RPBE ΔSCF on r2SCAN+rVV10 geometries run on bare W(110) surface, surface W atom (bonded to 10 W, and to N and C of the adsorbate; 0.1 Å above the adsorbate-free surface's top heavy atom) beside reacted Hf(NMe2)4 (split into C8H23HfN4 (on W) and H (on W)), coverage 0.88 per nm² (remark: its lab check passed, but had no case like this; other products may be lower) finished: W 4f7/2 core-level binding energy relative to EF (calibrated against one experimental peak) = 31.41 eV, W 4f7/2 core-level shift with respect to the substrate line = 0.02 eV